Relaxed structures from a DFT study of Li on B's site in Al7BN8 (Cm)

They can include metastable forms and reference structures, such as a clean host or a free molecule. Learned potentials proposed many of the starting structures, and made any amorphous part.

A periodic cell (Al105B14LiN120, charge -1, atomic moments summing to 0.7 μB), relaxed in r2SCAN:
240
Lattice="9.7746 -9.1373 5.2844 -9.7746 -9.1373 -5.2844 4.8652 -9.1373 -10.5552" pbc="T T T"
N -1.759 -20.027 -13.279
N -1.759 -16.523 -13.278
Al -4.873 -16.676 -13.174
Al 0.04 -22.856 -13.125
Al 0.04 -13.694 -13.125
N 0.832 -21.338 -12.28
Li -2.181 -18.275 -12.306
N 0.562 -18.275 -12.271
N -4.248 -15.209 -12.272
Al -2.397 -15.158 -12.275
N 0.832 -15.211 -12.28
N 2.978 -21.324 -10.671
N 2.978 -15.226 -10.671
N -1.92 -12.171 -10.67
Al 4.87 -21.32 -10.551
Al -4.903 -15.226 -10.556
Al 4.87 -15.23 -10.551
Al -0.024 -12.185 -10.555
N 3.119 -24.361 -10.537
Al 0.108 -21.317 -10.535
Al -0.038 -18.275 -10.496
N 3.106 -18.275 -10.539
N -1.772 -15.222 -10.528
Al 0.107 -15.232 -10.535
N 3.119 -12.189 -10.537
N -1.866 -18.275 -10.305
Al 2.471 -10.698 -9.659
N 5.48 -25.905 -9.649
Al 2.478 -22.872 -9.645
N 5.488 -22.819 -9.632
N 0.621 -19.792 -9.621
Al 2.486 -19.77 -9.641
N 5.479 -19.818 -9.631
N 0.621 -16.757 -9.621
Al 2.486 -16.779 -9.641
N -4.298 -16.709 -9.616
Al -2.403 -16.699 -9.577
N 5.479 -16.732 -9.631
N -4.282 -13.727 -9.637
Al -2.401 -13.73 -9.639
N 0.598 -13.68 -9.634
Al 2.477 -13.678 -9.645
N 5.488 -13.731 -9.632
N 0.595 -10.685 -9.639
N 5.48 -10.646 -9.648
Al 4.943 -22.837 -7.853
Al 0.056 -19.818 -7.851
Al 4.942 -19.781 -7.852
Al 4.942 -16.769 -7.851
Al 0.056 -16.732 -7.852
Al -4.819 -13.695 -7.859
Al 0.058 -13.721 -7.856
Al 4.943 -13.714 -7.853
Al -4.818 -10.67 -7.859
Al 4.9 -10.737 -7.889
Al 0.071 -10.647 -7.856
N 3.024 -22.96 -7.801
N 7.898 -22.632 -7.775
N 7.911 -19.902 -7.794
Al 9.825 -19.808 -7.848
N 3.028 -19.669 -7.796
N 3.028 -16.881 -7.796
Al 9.825 -16.743 -7.848
N 7.911 -16.648 -7.794
N 7.898 -13.919 -7.775
N -1.855 -13.822 -7.792
N 3.024 -13.59 -7.801
N -6.735 -10.785 -7.816
N 2.99 -10.815 -7.811
N -1.847 -10.533 -7.798
N 2.991 -7.46 -7.81
N -1.863 -16.577 -7.737
N 0.651 -21.325 -6.984
Al 2.489 -21.316 -6.98
N 5.689 -21.306 -7.009
B 7.333 -21.305 -7.004
N 10.417 -21.318 -6.985
N 0.805 -18.275 -7.015
B 2.44 -18.275 -6.998
N 5.53 -18.275 -6.985
Al 7.369 -18.275 -6.97
N 10.58 -18.275 -7.006
N -4.076 -15.221 -7
B -2.435 -15.231 -6.974
N 0.651 -15.226 -6.984
Al 2.489 -15.234 -6.98
N 5.689 -15.245 -7.009
B 7.333 -15.246 -7.004
N 10.417 -15.233 -6.986
Al 7.378 -12.255 -6.99
B -7.314 -12.202 -7.012
N -4.23 -12.183 -6.999
Al -2.39 -12.179 -6.979
N 0.807 -12.188 -7.014
B 2.432 -12.192 -7.001
N 5.527 -12.204 -6.987
N -4.062 -9.137 -7.022
B -2.427 -9.137 -6.998
N 0.672 -9.138 -6.996
Al 2.523 -9.138 -6.978
N 5.265 -9.138 -7.016
N -6.796 -12.212 -5.473
N 2.969 -18.275 -5.399
N 12.741 -18.275 -5.391
N -1.915 -15.217 -5.373
N 7.854 -15.242 -5.385
N 2.968 -12.184 -5.404
N -1.882 -9.137 -5.409
N 2.969 -6.091 -5.404
N 3.13 -21.319 -5.256
Al 5.008 -21.316 -5.251
Al 0.118 -18.275 -5.256
Al 4.87 -18.275 -5.271
Al 9.884 -18.275 -5.251
Al -0.016 -15.226 -5.271
N 3.13 -15.231 -5.257
Al 5.008 -15.234 -5.251
Al 9.75 -15.228 -5.27
Al -4.896 -12.175 -5.283
N -1.749 -12.186 -5.254
Al 0.123 -12.187 -5.256
Al 4.872 -12.187 -5.272
Al -9.769 -9.138 -5.282
N -6.636 -9.138 -5.26
Al -4.753 -9.138 -5.261
Al 0.009 -9.138 -5.281
Al 0.123 -6.089 -5.256
N 8.01 -18.275 -5.246
N 8.003 -12.191 -5.244
N 3.097 -9.138 -5.225
Al 4.987 -9.138 -5.184
N 0.607 -19.823 -4.359
Al 2.488 -19.83 -4.367
N 5.492 -19.769 -4.352
Al 7.373 -19.763 -4.355
Al -2.395 -16.782 -4.361
N 5.492 -16.781 -4.352
Al 7.373 -16.787 -4.354
N 0.606 -16.727 -4.359
Al 2.488 -16.72 -4.367
N 10.37 -16.727 -4.354
Al 12.246 -16.715 -4.374
Al -2.403 -13.664 -4.355
N 0.612 -13.731 -4.358
Al 2.491 -13.738 -4.372
N 5.492 -13.686 -4.353
Al 7.373 -13.683 -4.355
N 10.372 -13.733 -4.35
Al -7.266 -10.68 -4.414
N -4.231 -10.682 -4.391
Al -2.371 -10.684 -4.375
N 0.603 -10.639 -4.351
Al 2.482 -10.64 -4.352
Al -7.266 -7.595 -4.414
N -4.231 -7.594 -4.391
Al -2.372 -7.59 -4.376
N 0.603 -7.636 -4.351
Al 2.482 -7.635 -4.352
N 0.613 -4.545 -4.358
Al 2.491 -4.537 -4.372
N -4.288 -13.671 -4.35
N 5.477 -10.703 -4.331
Al 7.371 -10.714 -4.293
Al 0.074 -16.763 -2.58
Al 9.846 -16.766 -2.571
Al 4.956 -16.742 -2.575
Al 0.073 -13.691 -2.583
Al 4.955 -13.717 -2.574
Al 9.833 -13.692 -2.572
Al -4.8 -10.702 -2.618
Al 0.061 -10.668 -2.572
Al 4.948 -10.657 -2.556
Al -4.8 -7.573 -2.617
Al 0.061 -7.607 -2.572
Al 4.948 -7.618 -2.556
Al 0.073 -4.585 -2.583
N -1.844 -16.879 -2.518
N 7.928 -16.879 -2.513
N 3.039 -16.627 -2.531
N 3.038 -13.817 -2.538
N -1.84 -13.581 -2.52
N 7.92 -13.591 -2.508
N -1.855 -10.777 -2.516
N 7.912 -10.836 -2.453
N 3.032 -10.534 -2.51
N 3.033 -7.741 -2.51
N -1.855 -7.498 -2.517
N -1.84 -4.694 -2.52
N 3.038 -4.458 -2.538
N 0.663 -18.275 -1.717
Al 2.507 -18.275 -1.705
Al -2.383 -15.227 -1.708
N 0.818 -15.223 -1.748
B 2.46 -15.21 -1.728
N 5.545 -15.229 -1.715
Al 7.385 -15.233 -1.694
N 10.582 -15.225 -1.729
B 12.207 -15.221 -1.716
B -2.43 -12.193 -1.709
N 0.658 -12.181 -1.714
Al 2.499 -12.183 -1.7
N 5.698 -12.191 -1.715
B 7.34 -12.182 -1.69
Al -2.436 -9.137 -1.702
N 0.819 -9.138 -1.731
B 2.449 -9.138 -1.711
N 5.542 -9.137 -1.707
Al 7.386 -9.138 -1.697
B -2.43 -6.082 -1.709
N 0.658 -6.095 -1.714
Al 2.499 -6.092 -1.7
N 0.819 -3.052 -1.748
Al -2.383 -3.048 -1.708
N 2.978 -15.201 -0.189
N 7.859 -12.196 -0.088
N 2.981 -9.138 -0.117
Al 0.132 -15.22 0.009
Al 4.878 -15.238 0.001
N 8.026 -15.226 0.03
N 3.132 -12.178 0.028
Al 5.009 -12.189 0.037
Al 9.758 -12.187 0.013
Al 0.119 -9.138 0.021
Al 4.881 -9.138 0.011
N 8.016 -9.138 0.036
N 3.132 -6.097 0.027
Al 5.009 -6.087 0.037
Al 0.132 -3.056 0.009
Al 2.507 -13.676 0.92
N 5.486 -13.741 0.935
Al 7.372 -13.748 0.929
Al 2.496 -10.688 0.919
N 5.499 -10.636 0.93
Al 7.38 -10.63 0.924
Al 2.496 -7.587 0.919
N 5.499 -7.639 0.93
Al 2.507 -4.6 0.919
Al 9.848 -10.65 2.705
N 7.93 -10.534 2.767
B 7.345 -9.138 3.566

A periodic cell (Al105B14LiN120, charge +1, atomic moments summing to 0.7 μB), relaxed in r2SCAN:
240
Lattice="9.7746 -9.1373 5.2844 -9.7746 -9.1373 -5.2844 4.8652 -9.1373 -10.5552" pbc="T T T"
N -1.683 -16.443 -13.316
Al -4.787 -16.778 -13.213
Al 0.038 -13.685 -13.137
N -2.911 -19.288 -12.917
N -4.22 -15.286 -12.292
N 0.86 -15.18 -12.287
Al -2.37 -15.134 -12.284
N 0.964 -21.42 -12.187
N 0.604 -18.241 -12.241
Li -1.922 -17.906 -12.104
N 2.997 -15.217 -10.667
N -1.927 -12.185 -10.681
N 3.005 -21.428 -10.638
Al -4.882 -15.253 -10.574
Al -0.032 -12.193 -10.567
N 3.082 -12.209 -10.551
N 3.097 -24.404 -10.532
Al 0.091 -21.326 -10.502
N 3.131 -18.27 -10.528
N -1.755 -15.232 -10.537
Al 0.129 -15.231 -10.542
Al 0.028 -18.279 -10.445
N -1.787 -18.271 -10.223
N 5.508 -25.941 -9.685
N -4.272 -16.755 -9.661
N 0.576 -10.691 -9.653
Al 2.44 -10.714 -9.683
N 5.365 -10.687 -9.708
Al 2.464 -22.957 -9.576
N 5.495 -22.85 -9.637
N 0.656 -19.82 -9.614
Al 2.51 -19.788 -9.647
N 5.465 -19.831 -9.639
Al 2.509 -16.762 -9.623
Al -2.378 -16.692 -9.554
N 0.654 -16.742 -9.608
N 5.474 -16.725 -9.621
N -4.279 -13.75 -9.649
Al -2.396 -13.741 -9.645
N 0.591 -13.68 -9.634
Al 2.468 -13.693 -9.643
N 5.492 -13.727 -9.63
N 8.084 -12.992 -8.125
Al 4.791 -10.865 -7.953
Al 4.961 -22.89 -7.854
Al 4.935 -19.82 -7.854
Al 9.814 -19.802 -7.865
Al 4.909 -16.827 -7.862
Al 4.956 -13.774 -7.857
Al -4.813 -13.687 -7.864
Al 0.047 -13.728 -7.86
Al -4.824 -10.667 -7.866
Al 0.063 -10.658 -7.869
N 3.039 -23.005 -7.774
N 7.895 -22.618 -7.786
N 7.903 -19.909 -7.816
Al 0.07 -19.827 -7.842
N 3.031 -19.697 -7.806
N 3.022 -16.893 -7.779
Al 0.055 -16.731 -7.849
Al 9.805 -16.724 -7.847
N -1.862 -13.826 -7.796
N 3.032 -13.626 -7.805
N -6.746 -10.756 -7.846
N 2.949 -10.839 -7.821
N -1.85 -10.539 -7.811
N 3.079 -7.554 -7.83
N -1.863 -16.567 -7.722
N 7.859 -16.633 -7.728
N 5.711 -9.361 -7.149
N 0.654 -21.346 -6.992
Al 2.493 -21.335 -6.977
N 5.684 -21.342 -7.017
B 7.328 -21.329 -7.015
N 10.402 -21.305 -6.999
N 0.8 -18.279 -7.016
B 2.431 -18.276 -6.989
N 5.519 -18.31 -6.986
Al 7.35 -18.347 -6.96
N 10.55 -18.261 -7.019
N 5.707 -15.323 -6.967
N -4.081 -15.227 -7.015
B -2.437 -15.234 -6.977
N 0.64 -15.226 -6.977
Al 2.471 -15.243 -6.974
N 10.341 -15.164 -7.034
N 5.437 -12.268 -6.965
N -4.235 -12.172 -6.994
Al -2.395 -12.188 -6.992
N 0.804 -12.201 -7.022
B 2.407 -12.206 -7.002
B -7.317 -12.125 -7.041
Al 2.507 -9.16 -6.999
N -4.072 -9.137 -7.017
B -2.419 -9.107 -7.024
N 0.674 -9.139 -7.027
Al 7.247 -11.981 -6.915
B 7.173 -15.651 -6.764
N -6.82 -12.094 -5.528
N -1.858 -9.072 -5.515
N 2.958 -18.279 -5.411
N 12.708 -18.292 -5.412
N 7.811 -15.29 -5.418
N -1.919 -15.216 -5.359
N 2.933 -12.192 -5.392
N 2.989 -6.1 -5.415
N 3.132 -21.323 -5.26
Al 5.008 -21.334 -5.255
Al 0.101 -18.274 -5.259
Al 4.853 -18.3 -5.269
Al 9.87 -18.284 -5.26
Al -0.029 -15.233 -5.269
Al 9.736 -15.24 -5.297
Al -4.914 -12.155 -5.27
N -1.723 -12.174 -5.266
Al 0.145 -12.18 -5.262
N 3.182 -9.153 -5.283
Al 0.027 -9.115 -5.315
Al 0.141 -6.085 -5.272
N 7.994 -18.29 -5.248
Al 4.956 -15.25 -5.206
N 3.101 -15.235 -5.246
Al 4.821 -12.213 -5.246
N 7.998 -12.16 -5.249
Al 5.077 -9.204 -5.248
N -6.638 -9.14 -5.239
Al -4.754 -9.143 -5.242
Al -2.307 -10.593 -4.553
N 0.592 -19.824 -4.375
Al 2.473 -19.832 -4.385
N 5.49 -19.785 -4.358
Al 7.369 -19.79 -4.356
Al -2.42 -16.778 -4.365
Al 12.246 -16.762 -4.36
N 0.595 -16.731 -4.359
Al 2.47 -16.733 -4.362
N 10.364 -16.729 -4.376
N 10.351 -13.759 -4.351
N -4.226 -13.655 -4.391
Al -2.379 -13.65 -4.363
Al 2.457 -13.742 -4.361
Al 7.342 -13.674 -4.374
N -4.209 -10.687 -4.363
Al -7.408 -10.603 -4.422
N 0.608 -10.615 -4.378
Al 2.486 -10.619 -4.368
Al 2.523 -7.653 -4.38
Al -7.241 -7.576 -4.42
N -4.193 -7.597 -4.408
Al -2.34 -7.563 -4.405
N 0.633 -7.634 -4.372
N 0.628 -4.548 -4.374
Al 2.506 -4.541 -4.369
N 5.473 -16.802 -4.346
Al 7.345 -16.838 -4.322
N 0.576 -13.732 -4.345
N 5.473 -13.703 -4.349
N 5.503 -10.738 -4.338
Al 7.394 -10.699 -4.244
Al -4.84 -13.583 -2.65
N -1.907 -10.364 -2.738
Al 0.061 -16.758 -2.586
Al 9.846 -16.764 -2.59
Al 4.939 -16.747 -2.563
Al 0.087 -13.689 -2.562
Al 4.938 -13.711 -2.563
Al 9.82 -13.711 -2.569
Al -3.863 -10.685 -2.561
Al 4.944 -10.651 -2.563
Al -0.009 -10.59 -2.617
Al 0.103 -7.561 -2.592
Al 4.956 -7.624 -2.584
Al -4.742 -7.532 -2.643
Al 0.084 -4.569 -2.605
N -1.87 -16.888 -2.524
N 7.926 -16.866 -2.536
N 3.029 -16.625 -2.527
N 3.014 -13.8 -2.537
N 7.917 -13.601 -2.545
N 3.029 -10.509 -2.524
N 3.039 -7.723 -2.518
N -1.817 -7.343 -2.536
N -1.83 -4.649 -2.537
N 3.051 -4.436 -2.54
N -1.839 -13.622 -2.441
N 7.921 -10.836 -2.429
N 0.806 -3.034 -1.778
N 0.652 -18.274 -1.733
Al 2.498 -18.268 -1.707
Al -2.436 -15.295 -1.695
N 0.812 -15.223 -1.744
B 2.457 -15.207 -1.723
N 5.539 -15.228 -1.725
Al 7.378 -15.222 -1.713
N 10.611 -15.242 -1.742
B 12.232 -15.213 -1.686
N 5.694 -12.184 -1.722
B 7.335 -12.157 -1.679
N 0.603 -12.124 -1.746
Al 2.465 -12.148 -1.722
N 0.817 -9.107 -1.745
B 2.443 -9.111 -1.728
N 5.54 -9.134 -1.716
Al 7.383 -9.129 -1.692
Al -2.35 -8.893 -1.68
N 0.683 -6.063 -1.712
Al 2.522 -6.059 -1.689
B -2.397 -6.016 -1.745
Al -2.403 -3.035 -1.723
B -2.462 -12.643 -1.438
N 2.989 -15.199 -0.204
N 7.855 -12.19 -0.101
N 2.964 -9.107 -0.108
Al 0.123 -15.246 0.007
Al 4.889 -15.238 -0.004
N 8.043 -15.201 0.001
Al 0.039 -12.21 0.003
N 3.108 -12.171 0.006
Al 4.991 -12.183 0.024
Al 9.757 -12.193 0.005
Al 0.148 -9.136 0.014
Al 4.866 -9.128 -0.002
N 8 -9.129 0.039
Al 0.015 -6.084 -0.001
Al 5.019 -6.062 0.03
Al 0.08 -3.095 -0.045
N 3.132 -6.026 0.073
Al 2.503 -4.439 0.85
Al 2.515 -13.681 0.906
N 5.481 -13.734 0.923
Al 7.371 -13.736 0.915
Al 2.489 -10.68 0.905
N 5.481 -10.63 0.914
Al 7.363 -10.627 0.912
N 5.461 -7.628 0.932
Al 2.481 -7.541 0.921
Al 9.827 -10.642 2.684
N 7.906 -10.52 2.757
B 7.326 -9.149 3.547
Al 9.735 -9.144 5.247

A periodic cell (Al105B14LiN120, charge +3, atomic moments summing to 0.7 μB), relaxed in r2SCAN with forces of up to 0.15 eV/Å left:
240
Lattice="9.7746 -9.1373 5.2844 -9.7746 -9.1373 -5.2844 4.8652 -9.1373 -10.5552" pbc="T T T"
Al -4.976 -16.586 -13.251
N -1.764 -16.591 -13.265
Al 0.024 -13.678 -13.143
N -3.115 -18.449 -12.784
N -4.255 -15.241 -12.283
Al -2.406 -15.159 -12.263
N 0.81 -15.19 -12.289
N 0.897 -21.475 -12.208
Li -1.438 -18.273 -12.171
N 0.576 -18.275 -12.23
N 2.972 -21.433 -10.662
N 2.975 -15.202 -10.672
N -1.945 -12.182 -10.692
Al -4.915 -15.222 -10.558
Al -0.054 -12.188 -10.569
N 3.098 -24.409 -10.52
Al 0.112 -21.343 -10.487
N 3.108 -18.264 -10.527
N -1.775 -15.23 -10.537
Al 0.106 -15.223 -10.533
N 3.088 -12.184 -10.545
Al 0.068 -18.276 -10.384
N -1.761 -18.28 -10.263
N 5.466 -25.923 -9.659
Al 2.444 -13.674 -9.652
N 0.56 -10.691 -9.65
Al 2.413 -10.701 -9.679
N 5.452 -10.668 -9.687
Al 2.458 -22.956 -9.574
N 5.474 -22.838 -9.64
N 0.659 -19.835 -9.604
Al 2.513 -19.789 -9.641
N 5.443 -19.833 -9.644
N -4.285 -16.716 -9.643
Al -2.382 -16.707 -9.579
N 0.655 -16.725 -9.597
Al 2.51 -16.749 -9.612
N 5.47 -16.722 -9.633
N -4.298 -13.731 -9.645
Al -2.414 -13.735 -9.647
N 0.577 -13.67 -9.639
N 5.476 -13.728 -9.641
Al 4.8 -10.83 -7.984
Al 4.943 -22.835 -7.855
Al 4.929 -19.789 -7.854
Al 9.796 -19.813 -7.87
Al 4.928 -16.78 -7.857
Al 9.806 -16.769 -7.861
N 7.941 -13.883 -7.857
Al -4.823 -13.682 -7.864
Al 0.037 -13.719 -7.863
Al 4.892 -13.749 -7.888
Al -4.822 -10.666 -7.87
Al 0.034 -10.651 -7.873
N 3.021 -22.984 -7.775
N 7.881 -22.665 -7.8
N 7.883 -19.916 -7.815
Al 0.054 -19.825 -7.836
N 3.025 -19.681 -7.805
N 3.028 -16.871 -7.783
Al 0.047 -16.718 -7.84
N 7.881 -16.634 -7.787
N -1.871 -13.822 -7.803
N 3.007 -13.58 -7.803
N -6.753 -10.786 -7.82
N 2.973 -10.797 -7.828
N -1.871 -10.534 -7.818
N 2.964 -7.489 -7.818
N -1.876 -16.564 -7.736
B -7.33 -12.216 -7.107
N 5.484 -9.128 -7.093
N 0.641 -21.334 -6.983
Al 2.477 -21.317 -6.98
N 5.676 -21.317 -7.019
B 7.312 -21.313 -7.011
N 10.39 -21.311 -6.997
N 0.794 -18.273 -7.023
B 2.427 -18.273 -6.997
N 5.516 -18.28 -6.997
Al 7.347 -18.298 -6.982
N 10.558 -18.29 -7.023
B 7.306 -15.35 -6.992
N 10.403 -15.267 -6.989
N -4.093 -15.218 -7.017
B -2.446 -15.236 -6.992
N 0.636 -15.211 -6.978
Al 2.467 -15.232 -6.977
N 5.687 -15.238 -7.017
N -4.242 -12.173 -6.991
Al -2.401 -12.187 -7.003
N 0.797 -12.185 -7.024
B 2.391 -12.208 -6.996
N 5.519 -12.192 -7.019
N -4.092 -9.129 -7.026
B -2.438 -9.097 -7.042
N 0.642 -9.138 -7.024
Al 2.466 -9.139 -6.997
Al 7.244 -12.625 -6.792
N -1.895 -9.066 -5.519
N 2.951 -18.272 -5.413
N 12.709 -18.294 -5.394
N -1.931 -15.218 -5.363
N 7.832 -15.229 -5.414
N -6.762 -12.233 -5.428
N 2.941 -12.176 -5.412
N 2.957 -6.096 -5.409
N 3.118 -21.317 -5.262
Al 4.995 -21.317 -5.258
Al 0.099 -18.272 -5.266
Al 4.851 -18.278 -5.283
N 7.984 -18.279 -5.266
Al 9.85 -18.288 -5.27
Al 9.733 -15.25 -5.276
Al -0.036 -15.227 -5.272
N 3.114 -15.212 -5.26
Al 4.983 -15.232 -5.253
Al -4.867 -12.186 -5.267
N -1.757 -12.185 -5.264
Al 0.115 -12.183 -5.269
Al 4.823 -12.175 -5.264
N -6.636 -9.129 -5.286
Al -4.745 -9.143 -5.256
Al -0.004 -9.111 -5.314
N 3.105 -9.134 -5.27
Al 0.101 -6.074 -5.264
N 8.011 -12.186 -5.248
Al 4.946 -9.126 -5.143
Al -7.415 -10.665 -4.808
Al -2.317 -10.594 -4.558
N 0.593 -19.818 -4.368
Al 2.472 -19.826 -4.388
N 5.472 -19.769 -4.362
Al 7.352 -19.771 -4.373
Al -2.414 -16.79 -4.374
N 5.471 -16.778 -4.369
Al 7.347 -16.795 -4.376
Al 12.194 -16.756 -4.374
N 0.596 -16.727 -4.367
Al 2.474 -16.714 -4.391
N 10.336 -16.744 -4.367
N -4.269 -13.683 -4.353
Al -2.398 -13.669 -4.358
N 0.572 -13.724 -4.351
Al 2.454 -13.736 -4.371
N 5.487 -13.668 -4.376
N -4.236 -10.693 -4.354
N 5.484 -10.691 -4.371
N 0.569 -10.619 -4.383
Al 2.443 -10.621 -4.369
Al -7.29 -7.599 -4.438
N -4.241 -7.591 -4.397
Al -2.369 -7.558 -4.4
N 0.584 -7.626 -4.368
Al 2.462 -7.634 -4.371
N 0.6 -4.538 -4.366
Al 2.475 -4.532 -4.388
N 10.353 -13.767 -4.335
Al 7.365 -13.704 -4.294
Al 7.378 -10.688 -4.284
N -1.931 -10.376 -2.733
N 7.899 -16.86 -2.551
Al 0.067 -16.767 -2.597
Al 9.812 -16.761 -2.588
Al 4.945 -16.734 -2.59
N 3.028 -16.606 -2.551
Al -4.81 -13.772 -2.603
Al 0.078 -13.693 -2.572
Al 4.926 -13.703 -2.583
Al 9.819 -13.703 -2.554
Al -3.847 -10.722 -2.558
Al -0.024 -10.601 -2.615
Al 4.928 -10.648 -2.572
Al -4.733 -7.554 -2.627
Al 0.07 -7.566 -2.589
Al 4.94 -7.61 -2.57
Al 0.053 -4.574 -2.603
N -1.851 -16.917 -2.532
N 3.003 -13.806 -2.538
N 7.915 -13.59 -2.504
N 7.901 -10.84 -2.458
N 3.01 -10.517 -2.538
N 3.019 -7.729 -2.534
N -1.86 -7.345 -2.528
N -1.857 -4.653 -2.529
N 3.021 -4.423 -2.542
N -1.857 -13.645 -2.445
Al 2.506 -18.235 -1.776
N 0.589 -12.132 -1.751
N 0.818 -3.043 -1.761
N 0.662 -18.278 -1.716
Al -2.402 -15.34 -1.686
N 0.805 -15.226 -1.748
B 2.447 -15.202 -1.736
N 5.524 -15.216 -1.734
Al 7.362 -15.227 -1.705
N 10.57 -15.233 -1.728
B 12.179 -15.216 -1.691
Al 2.452 -12.153 -1.725
N 5.676 -12.178 -1.738
B 7.328 -12.155 -1.687
N 0.791 -9.113 -1.749
B 2.427 -9.124 -1.73
N 5.526 -9.133 -1.729
Al 7.372 -9.132 -1.705
Al -2.365 -8.903 -1.673
N 0.658 -6.066 -1.721
Al 2.494 -6.081 -1.714
B -2.413 -6.017 -1.745
Al -2.417 -3.029 -1.721
B -2.492 -12.676 -1.451
N 2.969 -15.213 -0.183
N 7.84 -12.181 -0.103
N 2.955 -9.134 -0.135
Al 0.113 -15.227 -0.006
Al 4.874 -15.225 -0.018
N 8.008 -15.2 0.013
Al 0.015 -12.204 -0.008
N 3.095 -12.175 -0.001
Al 4.979 -12.181 0.013
Al 9.741 -12.181 0.009
Al 0.13 -9.133 0.017
Al 4.86 -9.14 -0.01
N 7.998 -9.137 0.023
Al -0.006 -6.094 -0.01
N 3.131 -6.096 0.013
Al 5.011 -6.094 0.019
Al 0.071 -3.102 -0.037
Al 2.494 -13.673 0.9
N 5.464 -13.73 0.917
Al 7.35 -13.724 0.913
Al 2.471 -10.69 0.901
N 5.471 -10.636 0.911
Al 7.353 -10.625 0.908
Al 2.484 -7.584 0.901
N 5.475 -7.645 0.921
Al 2.487 -4.614 0.884
Al 9.829 -10.642 2.684
N 7.911 -10.525 2.759
B 7.323 -9.169 3.53
Al 9.717 -9.121 5.254
